First-principles data

## Ag interstitial in a-Zr2Al2O7, ensemble mean over amorphous models, lowest-energy site in each
r²SCAN+rVV10 on r²SCAN geometries results
remark: not checked against measurements; a learned potential made the glass; charge or spin leaves the guest in some cells
transition level (+/-) above E_v: 3.33 eV

## fluorinated α-Al2O3(0001) with 10.2 F/nm², reaction Al* + NMe3(g) → Al(NMe3)* at a top Al atom (originally bonded to 3 F and 3 O), reconstructed surface, 1.37 nm² cell
HSE06-D3(BJ)//r²SCAN+rVV10 results
remark: not checked against measurements; a state may be metastable; the surface has many rebuilt forms, and lower ones may exist
reaction energy of the ligand's uptake: -1.79 eV

## amorphous InGaZnO4 with a surface OH density of 6.9 nm⁻², C atom (in C8H20N2OTa; bonded to 3 H and C; one of 5 alike) of the adsorbed product of the step O-Ta(NtBu)(NEt2)2* + H2O → O-Ta(NtBu)(NEt2)(OH)* + HNEt2 (earlier: Ta(NtBu)(NEt2)3 binds at O-H and loses NEt2 as HNEt2), coverage = 0.86/nm2
HSE06 ΔSCF on r²SCAN+rVV10 geometries results
remark: not checked against measurements; one small patch, and a learned potential made the glass; the surface is metastable, as it has a lower form; the product may have lower forms
core-level C 1s binding-energy shift (relative to C bonded to 3 H and C in gaseous Ta(NtBu)(NEt2)3, C-C 1.53 Å): -0.63 eV

## monoclinic HfO2(010) between TiN(001) electrodes, O atom (bonded to 3 Hf at 2.02 to 2.26 Å; 2.4 Å from the defect's centre; 4.5 Å into the monoclinic HfO2(010) from the electrode's outer plane) at an O vacancy (4.4 Å into the monoclinic HfO2(010) from the electrode's outer plane) in a stack
r²SCAN results
remark: one small model of the interface; the stack has a lower, rebuilt form
ground-state QTAIM charge of O: -1.36 e
change in the atom's electron count on creating its core hole, for bands within about 1 eV of the Fermi level: 0.00

## shorted metal-ferroelectric-metal structure of Pca2_1 Hf0.5Zr0.5O2(001) with O-terminated IrO2(100) as top and bottom electrodes, 10 cation planes thick, ordered alloy, rutile IrO2 strained to fit the film, abrupt single-domain model, polarization counted from cubic fluorite
r²SCAN+rVV10 results
remark: not checked against measurements; the film became distorted at an interface
out-of-plane polarization P_z of the film's central structure, evaluated at zero field with cubic fluorite as the reference: 37.1 μC/cm2
electric flux density at the center of the film: 32.9 μC/cm2
out-of-plane strain at the film center relative to bulk with the same in-plane lattice parameters: 0.4 %
bulk-averaged out-of-plane polar cation–anion offset Δz_bulk: 0.29 Å

## first transition state in the aqueous oxidation of the Si-Ge bond of Si(OH)3-Ge(SiH3)3 (a cluster model of SiGe) by peracetic acid, 3 further explicit waters, etchant at 1 mol/L, multistep oxidation; at this point: Si-O forms and H transfer
B3LYP-D4/C-PCM results
Si–Ge distance to the leaving group: 2.399 Å
imaginary frequency magnitude: 169 1/cm
Si-O distance (forming bond): 2.267 Å
entering group–reaction centre–leaving group angle: 79 °

## alpha-quartz GeO2 [P3121], Hf on Ge's site, charge 0, atom: O with 1 Ge at 1.73 Å and 1 Hf at 1.94 Å, 1.9 Å from the defect
HSE06 ΔSCF on r²SCAN geometries results
remark: such values missed their lab check
O 1s binding energy shift with respect to the pristine bulk: -0.70 eV

## Nb2N [P-31m, No. 162], vacancy-mediated migration of Zn, substitutional on the Nb site, paired with V_Nb
PBEsol on r²SCAN geometries results
remark: not checked against measurements
impurity–vacancy binding energy (positive if attractive): 0.16 eV

## amorphous In-Ga oxide (In:Ga = 1:5), 12 non-hydroxyl O atoms (those within 4 Å of the defect) at interstitial H (charge -1; as a hydroxyl; nearest metals Ga at 2.4 Å, In at 2.6 Å, Ga at 2.7 Å, Ga at 2.9 Å and Ga at 2.9 Å)
r²SCAN results
remark: not checked against measurements; a learned potential made the glass; metals trap two of the electrons, and in HSE06 such forms are almost never as stable as charge +1; without the cell's charged background, about 0.2 eV higher per unit of positive charge
average defect-induced change in the initial-state O 1s binding energy of the same atoms: -0.08 eV

## (101)-oriented alpha-cristobalite SiO2 with 4.9 Q3 Si-OH surface sites per nm², band of the Si-O stretch of OH bonded to Si (mixed with the motion of the slab's own bonds; bend of OH bonded to Hf and Si; 6 modes per cell) at the reacting site after the step O-H* + Hf(OiPr)4 → O-Hf(OiPr)3* + iPrOH, 1.6 nm² per periodic cell
GGA-PBEsol results
remark: another conformer than in r2SCAN+rVV10; the product may have lower forms
mean bond length ⟨r⟩ of the stretching bonds: 1.626 Å

## dissociation of adsorbed (CH3)2NNH2 into adsorbed CH3N(CH2)NH2 and H on Rh(111) at an EtCp precoverage of 1.9 nm⁻², slab cell with a surface area of 1.57 nm²
rev-vdW-DF2 results
remark: this method missed its lab check on clean surfaces' barriers
reaction barrier measured from the adsorbed reactant: 0.75 eV

## Y2O3(111) (bixbyite, clean surface), C atom (in C2H5O; bonded to 3 H and C) of reacted EtOH (split into C2H5O (on Y) and H (on O)), coverage = 0.52/nm2
r²SCAN+rVV10 results
remark: other products may be lower
min. C-H bond distance: 1.09 Å
length of the longest carbon–hydrogen bond: 1.10 Å
length of the C–C bond: 1.52 Å
height relative to the topmost heavy atom of the surface before adsorption: 1.9 Å

## zinc-blende GaAs [F-43m, No. 216], vacancy–S complex (VAs–SAs), total magnetic moment 1 μB for q = +1 and 0 μB for q = 0
r²SCAN results
remark: one charge is never the lowest (negative U); one vibration describes it poorly; from an extrapolated curve; such values missed their lab check
dimensionless Huang–Rhys coupling constant S for the defect relaxing in charge state +1 from its charge 0 geometry: 45

## bare InP (110) substrate, adsorbed product of the step MeOH → OMe* + H* (MeOH dissociates at a bond to H), coverage = 0.68/nm2
r²SCAN on r²SCAN+rVV10 geometries results
remark: the product may have lower forms
vacuum level with the adsorbate relative to that of the adsorbate-free surface: 0.04 eV

## second TS in the aqueous Mo-O bond-breaking reaction between HF and the MoO2(OH)-OMoO2OH cluster model of MoO3, no further explicit waters, etchant at 1 mol/L, a path on which the metal first binds the new group; at this point: Mo-O breaks
ωB97M-V/SMD//B3LYP-D4 results
IAO charge on the central Mo atom: 2.03 e
charge of the departing O atom in the intrinsic atomic orbital basis: -0.63 e

## F-43m ZnTe containing 5.6×10²⁰ cm⁻³ of P_Te defects (3.12% of Te sites), periodic dopant array, charge state q = 0, cell fixed to the undoped r2SCAN+rVV10 lattice, no SOC
TASK on r²SCAN geometries results
remark: not checked against measurements
doping-induced valence band edge shift (aligned at the host cores): 0.038 eV
spectral weight retained by the valence band edge: 98 %
P contribution to the valence band maximum: 3.0 %
energy shift of the bottom of the conduction band on doping, with the cores of the host atoms lined up: -0.006 eV
unfolded spectral weight of the conduction band minimum: 98 %
P contribution to the conduction band minimum: 2.0 %

## MoOCl4 adsorbed on a bare CoSi2(111) slab with a Si-Co-Si surface trilayer, coverage 0.91 per nm², reacted: split into MoOCl2 (on Co and Si), Cl (on Si) and Cl (on Co and Si), 2 Mo-Cl bonds opened
rev-vdW-DF2 results
remark: not checked against measurements; other products may be lower
reactive adsorption energy from the gas (negative if exothermic): -3.75 eV

## amorphous In-Ga-Zn oxide (In:Ga:Zn = 2:1:3), In atom (bonded to 5 O; to 6 O without the defect; 2.34 Å from the defect) at an O vacancy (charge 0; the missing O was bonded to 3 In and 1 Zn; nearest metals In at 2.2 Å, In at 2.3 Å, Zn at 2.4 Å, Zn at 3.2 Å and Zn at 3.2 Å)
LAK on r²SCAN geometries results
remark: such values missed their lab check, which had only other elements; a learned potential made the glass; it may ionize in a larger cell; includes a lasting rearrangement of the glass
C_Q (e²qQ/h) of ¹¹⁵In: -236 MHz

## t-phase HfO2 (space group P42/nmc) with 6.25 cation% La and 6.25 cation% V, σ = 0, single SQS configuration, Hf28La2V2O64
r²SCAN+rVV10 results
remark: the tetragonal cell is distorted, and is tetragonal only on average; the cell is held, and may deform if free
Born effective charge Z* of La (average): 4.31 e
Born effective charge Z* of Hf (average): 5.29 e
Born effective charge Z* of V (average): 4.85 e
Born effective charge Z* of O (average): -2.60 e

## bare GaN(10-10), Cl atom (bonded to 2 Ga of the surface) of reacted Si2Cl6 (split into Cl4Si2 (on Ga and N) and 2 × Cl (on Ga)), coverage 1.01 per nm²
r²SCAN ΔSCF on r²SCAN+rVV10 geometries results
remark: its lab check passed, but had no case like this; other products may be lower
BE(Cl 2p3/2) relative to E_vac of the surface prior to adsorption (single-line experimental calibration): 203.98 eV

## SiICH3 adsorbed on the (110) facet of tetragonal-phase MoSi2 terminated by molybdenum and silicon
rev-vdW-DF2 results
remark: this method missed its lab check; some starts fell apart, so it may be short-lived
ΔE_form (ref. CH4(g), SiH4(g), HI(g), H2(g)): -1.86 eV

## amorphous Ga-Zn oxide (Ga:Zn = 5:1), O atom (neighbours Ga at 1.86 Å (which has 4 O), Ga at 1.91 Å (4 O), Ga at 2.06 Å (5 O); 1.6 Å from the defect) at an O vacancy (charge +2; the missing O was bonded to 2 Ga and 1 Zn; nearest metals Ga at 2.0 Å, Ga at 2.1 Å, Zn at 2.5 Å, Ga at 3.6 Å and Zn at 3.7 Å), 1 eV broadening, energy scale calibrated to ZnO's measured peak
LAK with a full core hole on r²SCAN geometries results
remark: such values missed their lab check; a learned potential made the glass
X-ray absorption onset E_onset at the O K edge (0.25 Mb criterion): 532.48 eV
center of gravity of the O K-edge absorption from 528 to 548 eV: 538.50 eV
location of the 1st of 3 maxima in the O K-edge absorption cross-section: 533.6 eV
energy of the 2nd of 3 maxima in the oxygen K-edge X-ray absorption spectrum: 540.8 eV
O K-edge XANES peak position (peak 3 of 3): 545.5 eV

## TaAl3 [I4/mmm], D022 structure, in tension along [111], other stresses relaxed
r²SCAN results
remark: past the first instability in r2SCAN
deformation energy ΔE at 30% strain in tension: 514.0 meV per atom

## Al_Hf point defect close to the interface of amorphous HfO2 on amorphous InGaZn4O7, 5-coordinated site (all O) in amorphous HfO2, 1.0 Å away from interface 1
r²SCAN results
remark: one site in one model; involves a charge at which the stack's own anions bond to each other; not converged with the cell's size; the same calculation in HSE06 missed its lab check
U_eff (q = 0): -0.38 eV

## amorphous In-Zn-O with In:Zn = 1:2, O atom (bonded to 2 In and 2 Zn; 3.09 Å from the defect) at an O vacancy (charge +2; the missing O was bonded to 1 In and 3 Zn; nearest metals Zn at 1.8 Å, In at 2.5 Å, Zn at 2.5 Å, Zn at 2.6 Å and In at 3.3 Å)
r²SCAN results
remark: such values missed their lab check; a learned potential made the glass; includes a lasting rearrangement of the glass
C_Q (e²qQ/h) of ¹⁷O: 1.59 MHz
electric-field-gradient (EFG) asymmetry η: 0.46

## Sb/Hf(0001) (single adatom, B step, triangular microfacet)
RPBE results
adatom energy at the step bottom relative to the terrace: -0.605 eV

## product complex of the gas-phase protonolysis Sb(N(CH3)2)3 + N2H4 → Sb(N(CH3)2)2(NH2NH) + HN(CH3)2, S = 0
PW6B95-D3(BJ)//ωB97X-D3(BJ) results
remark: not checked against measurements
enthalpy at 298 K with respect to the infinitely separated reactants: -21.5 kJ mol⁻¹

## gaseous MgF(OH), name: fluoro(hydroxo)magnesium
binary-encounter-Bethe (BEB) theory on G0W0 levels//ωB97X-D3(BJ) results
remark: not checked against measurements
total ionization cross section at an incident electron energy of 100 eV: 5.75 Å²
total ionization cross section at an incident electron energy of 200 eV: 4.88 Å²
total ionization cross section at an incident electron energy of 500 eV: 3.04 Å²
total ionization cross section at an incident electron energy of 1000 eV: 1.89 Å²

## gas-phase AlF3 + SnCl4 ligand-exchange product complex before dissociation into AlClF2 and SnCl3F, S = 0
ωB97X-D3(BJ) results
Al–F distance (bond broken in the reaction): 1.80 Å
MBO of the Al–F bond that breaks in the reaction: 0.63
Sn–Cl distance (bond broken in the reaction): 4.48 Å
MBO of the Sn–Cl bond that breaks in the reaction: 0.00
r(Al–Cl) for the bond made in the reaction: 2.07 Å
aluminum-chlorine bond order from Mayer analysis for the bond that the reaction forms: 1.24

## c-Si, Cr–Zn complex (Cr_i–Zn_Si), charge +1, spin 3/2, about C3v symmetry, nucleus: Si with 4 Si at 2.34 to 2.35 Å, 4.9 Å from the atom with the most spin, mean of 3 alike
HSE results
remark: may be spin-contaminated; the isotropic part lacks core polarization
²⁹Si A-tensor principal component of least magnitude: -5.46 MHz
²⁹Si principal hyperfine coupling constant (intermediate in magnitude): -5.86 MHz
²⁹Si HF tensor principal value A_ii (largest in magnitude): -5.89 MHz

## β-Si3N4 [P63/m, No. 176], C–C complex (CSi–CSi), μ_tot(q = -1) = 1 μB, μ_tot(q = -2) = 0 μB, q = -2 in a metastable atomic configuration
HISS results
remark: one charge is never the lowest (negative U); such values missed their lab check
vertical transition energy for radiative electron capture, initial charge state -1: 0.55 eV
vertical photoionization energy for electron emission from charge state -2: 2.56 eV
vertical photoluminescence energy for hole capture at charge -2: 4.07 eV
vertical absorption energy for exciting a valence band electron to the defect at charge -1: 6.08 eV

## O interstitial near the amorphous SiO2/amorphous InGaZnO4 interface, d = 3.7 Å from interface 1 into a-InGaZnO4, bonding: 1 O (q = +2), 2 Ga + 1 In (q = -2)
HSE results
remark: one site in one model; its depth differs with its charge; this method missed its lab check
isotropic 17O hyperfine parameter at the most spin-polarized atom in charge state +2: -42.6 MHz